r2SCAN predicts that Gd2CoSn4 (Amm2) has a N(E_F) with SOC of 0.46 per eV per atom.

r2SCAN predicts that In4Sn5 (C2/m) has a L* value of 94, an a* of -1, a b* value of -1 and a C*_ab of 2.

r2SCAN gives La4AuSn8 (Pmm2) an unscreened plasma frequency of 3.25 eV, an rms Fermi velocity ⟨v_F²⟩^(1/2) of 5.74 ×10⁵ m/s, a product of electrical resistivity ρ and carrier mean free path λ of 30.0 ×10⁻¹⁶ Ω m², a minimum unscreened plasma frequency of 1.16 eV, a largest principal plasma frequency of 4.18 eV and a ρλ product along the best axis of 18.5 ×10⁻¹⁶ Ω m².

r2SCAN + spin-orbit coupling gives C12H11ClO4S (P-1) a valence-band spin splitting of 0.00 meV, a valence-band spin-splitting constant of 0.00 eV Å, a conduction-band spin splitting of 0.00 meV and a linear spin-splitting coefficient of the conduction band of 0.00 eV Å.

Measurements on CaTh(PO4)2 (brabantite, P21) find a size of the birefringence of 0.05 (at 589 nm, natural mineral). Measurements on CaTh(PO4)2 (brabantite, P21/c) find a refractive index of 1.78 (single crystal, at 589 nm). r2SCAN shifted to the HSE06 gap gives CaTh(PO4)2 (P-1) a refractive index extrapolated to infinite wavelength of 1.76, an electronic contribution to the dielectric constant of 3.08, a real part of the complex refractive index at 589 nm of 1.77, a static electronic birefringence of 0.038, a birefringence at 589 nm of 0.040 and an Abbe number V_d of 70.

r2SCAN predicts that ScAu4 (I4/m) has a mean atomic volume of 17.7 A^3/atom.

r2SCAN gives LiGdPdSn (F-43m) a n(Sn 5s) per atom summed over filled states of 1.3, a band center ε_5s − E_VBM of occupied Sn states of -7.78 eV, a n(Sn 5p) per atom summed over filled states of 3.2 and a band center ε_5p − E_VBM of occupied Sn states of -2.48 eV.

r2SCAN predicts that BaPd4SbAs2 (P4/mmm) has a spectral width of the hyperbolic regime of 0.00 eV and an average imaginary part of the interband relative permittivity (800–2500 nm) of 26.

r2SCAN predicts that CaRhGa2 (Pnma) has a real relative permittivity (n² − k²) at 633 nm of -0.59 and an imaginary part of the dielectric constant at a wavelength of 633 nm of 21.

r2SCAN+rVV10 gives Sr4GeSe5 (I4) a Sr-site V_zz of -0.98 ×10²¹ V/m², a η of the EFG at Sr of 0.59, a magnitude of the Sr quadrupole coupling constant of 7.22 MHz, a highest Sr NQR frequency of 1.17 MHz, a Ge-site V_zz of -11.7 ×10²¹ V/m² and a η of the EFG at Ge of 0.00.

r2SCAN gives K2Sn(NH2)6 (R-3) an energy spacing of the two uppermost valence bands of 0.00 eV.

r2SCAN predicts that CaSc2Pd3 (P4/mmm) has an optical reflectivity R at 450 nm of 38 %, an optical reflectivity R at 550 nm of 47 %, an optical reflectivity R at 633 nm of 58 % and an optical reflectivity R at 650 nm of 62 %.